First-principles data

Au-Sn-Bi compound Au2SnBi (space group P-6m2), (11-20) surface plane, 4.5 Å thick; GGA-PBEsol; average DOS within approximately ±0.2 eV of the Fermi level 0.425 states/eV per atom
orthorhombic AgAlO2, Pb(Ag), 1/8 substitution; revTPSS (remark: doubtful: it includes the strain energy of another functional's geometry); substitutional energy -0.74 eV
manganese tin fluoride (Mn2SnF6) (space group P-31m), (11-20) surface plane, 11.1 Å thick; HSE03; net spin moment 1.11 Bohr magnetons per atom
ordered Cd0.75Hg0.25S0.75Se0.25(010) (space group Cm), 8.4 Å thick; vdW-DF2 (remark: doubtful: it includes the strain energy of another functional's geometry); E_surf 0.34 J/m²
In4Al3As4Sb3 (space group Imm2), neutral V(As) (site 3 of 4), supercell size: 28 atoms; GGA-PBEsol; calculated gap between the highest occupied and lowest unoccupied levels 0.000 eV
CsAuTeSe2(001) (space group C2/c), 3.6 Å thick; PET-OMat-S (machine-learned potential); E_surf 0.08 J/m²
RbFeS2 (space group C2/c), (001) surface, 9.5 Å film; r²SCAN; net spin moment 0.62 Bohr magnetons per atom
Mo3S2SeTe3 (space group Cm), two-dimensional crystal, 1 monolayer; HISS; calculated band-gap energy 1.81 eV
silver zinc aluminum selenide (AgZn2AlSe4) (space group I-42m), Ni(Al), 1/5 substitution; AM05 (remark: doubtful: it includes the strain energy of another functional's geometry); substitutional energy 2.76 eV
V3CoNi2Si3 (space group P3m1), neutral Si vacancy (site 2 of 3), 36-atom cell; r²SCAN (remark: doubtful); average DOS within approximately ±0.4 eV of the Fermi level 0.595 states/eV per atom; DOS spin polarization near E_F 2.82 %; net spin magnetization integrated over the cell 9.043 μB; largest single-site spin moment (m_max) 1.438 μB
BeCdGeO4 (space group I-4), Bi(Ge), 1/5 substitution; GGA-PBEsol; substitutional energy 3.75 eV
Mn-Ni-Zn compound MnNi2Zn (space group I4/mmm); HSE; calculated band-gap energy 0.00 eV